hexagonal Hf₄GaGeB₂ (P6̄m2)
functional: DFT (LDA)
density of states N(E) averaged over approximately E_F ± 0.2 eV: 0.549 states/eV per atom